{"compound": "monoclinic Ta₂NbCN₂", "space_group": "Pm", "method": "PBE", "electronic DOS in a window of about ±0.4 eV centered on the Fermi energy [states/eV per atom]": 0.238}
{"compound": "cubic manganese diselenide", "space_group": "Pa3̄", "system": "+1% (001) biaxial strain", "experimental value": "unstrained MnSe2 (pyrite, Pa-3): ordered moment 5 μB (for Mn)", "method": "PBEsol", "remark": "not the ground state", "electronic DOS in a window of about ±0.4 eV centered on the Fermi energy [states/eV per atom]": 0.747, "spin polarisation near the Fermi level [%]": -84.37, "maximum local spin moment [μB]": 1.131, "strain energy [meV/atom]": 3.157, "average of the two in-plane principal stresses (tension taken as positive) [GPa]": 3.074}
{"compound": "SnGe2Sb2Te6", "space_group": "R3m", "method": "r2SCAN+rVV10", "remark": "doubtful: the average over energy may be far from the value at the Fermi level itself, and can even change the other way", "electronic DOS in a window of about ±0.4 eV centered on the Fermi energy [states/eV per atom]": 0.201}
{"compound": "orthorhombic ordered Ta₀.₂₅Nb₀.₇₅Co₃", "space_group": "Pmm2", "system": "-3.6% strain along [010], no Poisson relaxation", "method": "PBE", "electronic DOS in a window of about ±0.4 eV centered on the Fermi energy [states/eV per atom]": 1.008}
{"compound": "tetragonal Ba₃Fe₂O₅Se", "space_group": "P4/mmm", "system": "cell parameters taken from Ba₃Fe₂O₅Te", "method": "PBEsol", "electronic DOS in a window of about ±0.4 eV centered on the Fermi energy [states/eV per atom]": 0.436, "spin polarisation near the Fermi level [%]": -32.92, "maximum local spin moment [μB]": 3.423}
{"compound": "monoclinic Hf₂Zr₄C₃N₃", "space_group": "C2/m", "system": "-1.2% (100) biaxial strain", "method": "PBE", "electronic DOS in a window of about ±0.4 eV centered on the Fermi energy [states/eV per atom]": 0.247, "strain energy [meV/atom]": 6.188, "average of the two in-plane principal stresses (tension taken as positive) [GPa]": -6.605}
{"compound": "trigonal TiNbS₃Se", "space_group": "P3m1", "method": "LDA", "electronic DOS in a window of about ±0.4 eV centered on the Fermi energy [states/eV per atom]": 0.589}
{"compound": "trigonal MoTaS₂Se₂", "space_group": "P3m1", "system": "cell parameters taken from MoReS₂Se₂", "method": "PBE+D3(BJ)", "electronic DOS in a window of about ±0.4 eV centered on the Fermi energy [states/eV per atom]": 0.348}